{"compound": "a-InZnO (In:Zn = 5:1)", "system": "12 non-hydroxyl O atoms (those within 4 Å of the defect) at interstitial H (charge +1; as a hydroxyl; nearest metals In at 2.6 Å, In at 2.7 Å, In at 2.7 Å, In at 2.8 Å and In at 2.8 Å)", "method": "r²SCAN", "remark": "not checked against measurements; a learned potential made the glass; without the cell's charged background, about 0.2 eV higher per unit of positive charge", "site-averaged initial-state O 1s CLBE shift relative to the same sites without the defect [eV]": 0.02}
{"compound": "amorphous 1:4:1 indium-gallium-zinc oxide", "system": "13 non-hydroxyl O atoms (those within 4 Å of the defect) at interstitial H (charge +1; as a hydroxyl; nearest metals Ga at 2.5 Å, Ga at 2.6 Å, Ga at 2.6 Å, Ga at 3.1 Å and Ga at 3.2 Å)", "method": "r²SCAN", "remark": "not checked against measurements; a learned potential made the glass; without the cell's charged background, about 0.2 eV higher per unit of positive charge", "site-averaged initial-state O 1s CLBE shift relative to the same sites without the defect [eV]": 0.11}
{"compound": "a-GaZnO (Ga:Zn = 1:1)", "system": "18 O atoms (those within 4 Å of the defect) at an O vacancy with one H 2.5 Å away (charge -1; as H on metal; the missing O was bonded to 1 Ga and 2 Zn; the metals nearest to the vacant site are Ga at 1.6 Å, Zn at 1.7 Å, Zn at 2.2 Å, Ga at 2.9 Å and Ga at 3.3 Å)", "method": "r²SCAN", "remark": "not checked against measurements; a learned potential made the glass; metals trap two of the electrons; without the cell's charged background, about 0.2 eV higher per unit of positive charge", "site-averaged initial-state O 1s CLBE shift relative to the same sites without the defect [eV]": -0.16}
{"compound": "a-InGaO (In:Ga = 3:1)", "system": "13 O atoms (those within 4 Å of the defect) at an O vacancy (charge 0; the missing O was bonded to 3 In and 1 Ga; nearest metals In at 1.8 Å, In at 2.0 Å, Ga at 2.1 Å, In at 2.7 Å and Ga at 3.7 Å)", "method": "r²SCAN", "remark": "not checked against measurements; a learned potential made the glass; it may ionize in a larger cell", "site-averaged initial-state O 1s CLBE shift relative to the same sites without the defect [eV]": 0.04}
{"compound": "amorphous phase of InGaZnO4 (3 K/ps quench)", "system": "17 O atoms (those within 4 Å of the defect) at an O vacancy with one H 2.3 Å away (charge -1; as H on metal; the missing O was bonded to 2 In and 1 Ga; the metals nearest to the vacant site are Ga at 1.4 Å, In at 1.8 Å, In at 2.2 Å, Ga at 3.3 Å and Zn at 3.5 Å)", "method": "r²SCAN", "remark": "not checked against measurements; a learned potential made the glass; metals trap two of the electrons, and in HSE06 such forms are almost never as stable as charge +1; without the cell's charged background, about 0.2 eV higher per unit of positive charge", "site-averaged initial-state O 1s CLBE shift relative to the same sites without the defect [eV]": -0.13}
{"compound": "amorphous Ga-Zn oxide (Ga:Zn = 2:1)", "system": "10 non-hydroxyl O atoms (those within 4 Å of the defect) at interstitial H (charge -1; as a hydroxyl; nearest metals Zn at 2.3 Å, Ga at 2.5 Å, Ga at 3.1 Å, Zn at 3.4 Å and Ga at 3.4 Å)", "method": "r²SCAN", "remark": "not checked against measurements; a learned potential made the glass; metals trap two of the electrons; without the cell's charged background, about 0.2 eV higher per unit of positive charge", "site-averaged initial-state O 1s CLBE shift relative to the same sites without the defect [eV]": -0.15}
{"compound": "TiN(111)/a-HfO2/TiN(111) stack with 5.2 extra O atoms per nm²", "system": "model's 37 O atoms bonded to four Hf in the amorphous HfO2 in a stack", "method": "PBEsol on r2SCAN geometries", "remark": "atoms' shifts narrowly missed their lab check; one small model of the interface; the stack has a lower, rebuilt form; the shift's zero is unsure by a few tenths of an eV", "mean O 1s binding energy shift in the initial-state approximation, relative to the average binding energy in amorphous HfO2 at 3–5.5 Å from the metal [eV]": 0.12, "lowest O 1s binding energy shift in the initial-state approximation, relative to the average binding energy in amorphous HfO2 at 3–5.5 Å from the metal [eV]": -0.60, "O 1s ΔBE (initial state, max) vs. the a-HfO2 average at 3–5.5 Å from the metal [eV]": 0.56}
{"compound": "amorphous 3:2:1 indium-gallium-zinc oxide", "system": "11 O atoms (those within 4 Å of the defect) at an O vacancy holding one H (charge +1; as H on metal; the missing O was bonded to 1 In and 2 Ga; nearest metals Ga at 1.7 Å, Ga at 2.1 Å, In at 2.5 Å, Ga at 3.0 Å and Zn at 3.6 Å)", "method": "r²SCAN", "remark": "not checked against measurements; a learned potential made the glass; without the cell's charged background, about 0.2 eV higher per unit of positive charge", "site-averaged initial-state O 1s CLBE shift relative to the same sites without the defect [eV]": -0.08}
{"compound": "a-GaZnO (Ga:Zn = 1:5)", "system": "11 O atoms (those within 4 Å of the defect) at an O vacancy (charge +2; the missing O was bonded to 1 Ga and 2 Zn; nearest metals Zn at 2.2 Å, Zn at 2.3 Å, Ga at 2.7 Å, Ga at 3.1 Å and Zn at 3.3 Å)", "method": "r²SCAN", "remark": "not checked against measurements; a learned potential made the glass; includes a lasting rearrangement of the glass; without the cell's charged background, about 0.2 eV higher per unit of positive charge", "site-averaged initial-state O 1s CLBE shift relative to the same sites without the defect [eV]": 0.12}
{"compound": "amorphous In-Ga-Zn oxide (In:Ga:Zn = 1:2:1)", "system": "12 O atoms (those within 4 Å of the defect) at an O vacancy holding one H (charge -1; as H on metal; the missing O was bonded to 1 In and 2 Ga; nearest metals Ga at 1.9 Å, Ga at 1.9 Å, Zn at 3.0 Å, Ga at 3.1 Å and Ga at 3.2 Å)", "method": "r²SCAN", "remark": "not checked against measurements; a learned potential made the glass; it may ionize in a larger cell; metals trap two of the electrons, and in HSE06 such forms are almost never as stable as charge +1; includes a lasting rearrangement of the glass; without the cell's charged background, about 0.2 eV higher per unit of positive charge", "site-averaged initial-state O 1s CLBE shift relative to the same sites without the defect [eV]": 0.01}
{"compound": "amorphous In-Ga-Zn oxide (In:Ga:Zn = 1:3:6)", "system": "12 O atoms (those within 4 Å of the defect) at an O vacancy (charge 0; the missing O was bonded to 4 Zn; nearest metals Zn at 1.6 Å, Zn at 1.8 Å, Zn at 1.8 Å, Zn at 2.9 Å and Zn at 3.1 Å)", "method": "r²SCAN", "remark": "not checked against measurements; a learned potential made the glass", "site-averaged initial-state O 1s CLBE shift relative to the same sites without the defect [eV]": -0.07}
{"compound": "a-InZnO (In:Zn = 1:5)", "system": "15 O atoms (those within 4 Å of the defect) at an O vacancy with one H 2.3 Å away (charge -1; as H on metal; the missing O was bonded to 1 In and 4 Zn; the metals nearest to the vacant site are Zn at 1.5 Å, Zn at 1.7 Å, Zn at 2.0 Å, Zn at 2.4 Å and In at 2.4 Å)", "method": "r²SCAN", "remark": "not checked against measurements; a learned potential made the glass; it may ionize in a larger cell; metals trap two of the electrons, and in HSE06 such forms are almost never as stable as charge +1; without the cell's charged background, about 0.2 eV higher per unit of positive charge", "site-averaged initial-state O 1s CLBE shift relative to the same sites without the defect [eV]": -0.12}
{"compound": "a-InZnO (In:Zn = 1:3)", "system": "13 non-hydroxyl O atoms (those within 4 Å of the defect) at interstitial H (charge +1; as a hydroxyl; nearest metals Zn at 2.3 Å, Zn at 2.4 Å, Zn at 2.5 Å, Zn at 2.8 Å and In at 3.3 Å)", "method": "r²SCAN", "remark": "not checked against measurements; a learned potential made the glass; includes a lasting rearrangement of the glass; without the cell's charged background, about 0.2 eV higher per unit of positive charge", "site-averaged initial-state O 1s CLBE shift relative to the same sites without the defect [eV]": 0.09}
{"compound": "a-InZnO (In:Zn = 1:2)", "system": "12 non-hydroxyl O atoms (those within 4 Å of the defect) at interstitial H (charge +1; as a hydroxyl; nearest metals Zn at 2.3 Å, Zn at 2.4 Å, In at 2.5 Å, Zn at 2.5 Å and Zn at 2.6 Å)", "method": "r²SCAN", "remark": "not checked against measurements; a learned potential made the glass; without the cell's charged background, about 0.2 eV higher per unit of positive charge", "site-averaged initial-state O 1s CLBE shift relative to the same sites without the defect [eV]": 0.08}